Calculated properties

α-aluminium oxide (space group R-3c, no. 167), interstitial gold, spin state with total moment 1 μB for defect charge +2 and 0 μB for defect charge +1 by HSE06 hybrid DFT (remark: the same atoms are lower as another defect; it has rearranged away from the named sites; such energies were too low in their lab check) → photon energy of vertical emission on electron capture at charge +2, if radiative 3.56 eV, E_opt (vertical), electron photoionization to the conduction band from charge +1 6.58 eV, vertical transition energy for radiative hole capture, initial charge state +1 1.53 eV, vertical optical ionization energy, hole to the valence band, initial charge state +2 4.55 eV
α-quartz silicon dioxide, interstitial silver, overall spin moment 1 μB when the defect charge is 0, 0 μB when it is -1, metastable arrangement when it is -1 by r2SCAN meta-GGA (remark: one charge is never the lowest (negative U); such energies were too low in their lab check) → photon energy of vertical emission on electron capture at charge 0, if radiative 0.33 eV, E_opt (vertical), electron photoionization to the conduction band from charge -1 2.87 eV, vertical transition energy for radiative hole capture, initial charge state -1 3.73 eV, vertical optical ionization energy, hole to the valence band, initial charge state 0 6.28 eV
4H-SiC (space group P63mc), interstitial Ta, net spin 1 μB at charge +4 and 0 μB at charge +3 by HISS (remark: the same atoms are lower as another defect; an unsure charge correction; such values missed their lab check) → photon energy of vertical emission on electron capture at charge +4, if radiative 2.61 eV, E_opt (vertical), electron photoionization to the conduction band from charge +3 3.64 eV, vertical optical ionization energy, hole to the valence band, initial charge state +4 1.08 eV
baddeleyite-type hafnium dioxide, interstitial iridium, spin state with total moment 1 μB for defect charge +4 and 0 μB for defect charge +3 by r2SCAN meta-GGA (remark: an unsure charge correction; such energies were too low in their lab check) → photon energy of vertical emission on electron capture at charge +4, if radiative 3.55 eV
zinc-blende SiGe (space group F-43m, no. 216), silicon vacancy, ordered compound, not a random alloy, M_tot(q = 0) = 2 μB, M_tot(q = -1) = 3 μB, q = 0 in a local, not global, energy minimum by HSE06 hybrid DFT (remark: the spin is unsure; such energies were too low in their lab check) → photon energy of vertical emission on electron capture at charge 0, if radiative 0.61 eV, E_opt (vertical), electron photoionization to the conduction band from charge -1 0.82 eV, vertical transition energy for radiative hole capture, initial charge state -1 0.27 eV, vertical optical ionization energy, hole to the valence band, initial charge state 0 0.49 eV
elemental silicon-I, interstitial gold, overall spin moment 1 μB when the defect charge is 0, 0 μB when it is -1, metastable arrangement when it is -1 by HISS (remark: one charge is never the lowest (negative U); such values missed their lab check) → vertical transition energy for radiative hole capture, initial charge state -1 1.41 eV
wurtzite GaN (space group P63mc), interstitial O, net spin 1 μB at charge +1 and 0 μB at charge 0 by DD-r2SCAN (remark: the same atoms are lower as another defect; such values missed their lab check) → photon energy of vertical emission on electron capture at charge +1, if radiative 1.31 eV, E_opt (vertical), electron photoionization to the conduction band from charge 0 3.59 eV, vertical transition energy for radiative hole capture, initial charge state 0 0.10 eV, vertical optical ionization energy, hole to the valence band, initial charge state +1 2.38 eV
beta-gallia (space group C2/m, no. 12), gallium vacancy, Ga site with O coordination number 4 and average bond distance 1.84 Å, supercell moment 2 μB for charge +1, 1 μB for charge 0 by DD-r2SCAN (remark: the same atoms are lower as another defect; one charge is never the lowest (negative U); the host also self-traps holes; such values missed their lab check) → vertical transition energy for radiative hole capture, initial charge state 0 1.12 eV, vertical optical ionization energy, hole to the valence band, initial charge state +1 3.99 eV
rutile TiO2 (space group P42/mnm), Ag on Ti's site, net spin 0 μB at charge +1 and 1 μB at charge 0 by HSE06 hybrid DFT (remark: the same atoms are lower as another defect; depends on the cell's size; such energies were too low in their lab check) → photon energy of vertical emission on electron capture at charge +1, if radiative 1.82 eV
zinc-blende indium(III) phosphide, gallium substitutional on phosphorus, spin state with total moment 2 μB for defect charge 0 and 1 μB for defect charge -1 by r2SCAN meta-GGA (remark: the spin is unsure; such energies were too low in their lab check) → photon energy of vertical emission on electron capture at charge 0, if radiative 0.23 eV, E_opt (vertical), electron photoionization to the conduction band from charge -1 0.66 eV, vertical transition energy for radiative hole capture, initial charge state -1 0.37 eV, vertical optical ionization energy, hole to the valence band, initial charge state 0 0.80 eV
InGaZnO4 (indium gallium zinc oxide) (space group P2/m, no. 10), zinc antisite on the indium site, cation-ordered model, 6-fold O-coordinated In site, mean neighbour distance 2.19 Å, spin moment 1 μB at charge 0 and 0 μB at charge -1, higher-energy local minimum at charge -1 by HISS (remark: such values missed their lab check) → photon energy of vertical emission on electron capture at charge 0, if radiative 1.64 eV, E_opt (vertical), electron photoionization to the conduction band from charge -1 3.99 eV, vertical transition energy for radiative hole capture, initial charge state -1 0.05 eV, vertical optical ionization energy, hole to the valence band, initial charge state 0 2.41 eV
β-trisilicon tetranitride (space group P63/m, no. 176), osmium substitutional on silicon, spin state with total moment 2 μB for defect charge +2 and 1 μB for defect charge +1 by DD-r2SCAN (remark: the spin is unsure; such values missed their lab check) → photon energy of vertical emission on electron capture at charge +2, if radiative 5.72 eV, E_opt (vertical), electron photoionization to the conduction band from charge +1 6.88 eV, vertical transition energy for radiative hole capture, initial charge state +1 0.07 eV, vertical optical ionization energy, hole to the valence band, initial charge state +2 1.23 eV
cubic diamond (carbon), substitutional molybdenum, spin state with total moment 2 μB for defect charge 0 and 1 μB for defect charge -1 by HISS (remark: such values missed their lab check) → photon energy of vertical emission on electron capture at charge 0, if radiative 1.45 eV, E_opt (vertical), electron photoionization to the conduction band from charge -1 1.50 eV, vertical transition energy for radiative hole capture, initial charge state -1 4.52 eV, vertical optical ionization energy, hole to the valence band, initial charge state 0 4.57 eV
monoclinic zirconium oxide (space group P21/c, no. 14), tellurium substitutional on oxygen, O site surrounded by 3 Zr atoms averaging 2.09 Å away, m_tot(q = +2) = 0 μB, m_tot(q = +1) = 1 μB, q = +1 not in its ground-state configuration by HISS (remark: it has rearranged away from the named sites; one charge is never the lowest (negative U); such values missed their lab check) → photon energy of vertical emission on electron capture at charge +2, if radiative 0.52 eV, E_opt (vertical), electron photoionization to the conduction band from charge +1 3.91 eV
hexagonal lanthanum(III) oxide (space group P-3m1, no. 164), manganese substitutional on lanthanum, overall spin moment 3 μB when the defect charge is +1, 4 μB when it is 0, metastable arrangement when it is 0 by HSE06 hybrid DFT (remark: one charge is never the lowest (negative U); such energies were too low in their lab check) → photon energy of vertical emission on electron capture at charge +1, if radiative 1.91 eV, E_opt (vertical), electron photoionization to the conduction band from charge 0 5.03 eV
cubic indium sesquioxide, sulfur substitutional on oxygen, spin state with total moment 1 μB for defect charge +1 and 0 μB for defect charge 0 by DD-r2SCAN (remark: one charge is never the lowest (negative U); such values missed their lab check) → photon energy of vertical emission on electron capture at charge +1, if radiative 0.64 eV, E_opt (vertical), electron photoionization to the conduction band from charge 0 2.99 eV
zinc-blende aluminium arsenide (space group F-43m, no. 216), cobalt substitutional on aluminum, spin state with total moment 2 μB for defect charge 0 and 3 μB for defect charge -1 by DD-r2SCAN (remark: such values missed their lab check) → photon energy of vertical emission on electron capture at charge 0, if radiative 1.85 eV, E_opt (vertical), electron photoionization to the conduction band from charge -1 2.10 eV, vertical transition energy for radiative hole capture, initial charge state -1 0.25 eV, vertical optical ionization energy, hole to the valence band, initial charge state 0 0.50 eV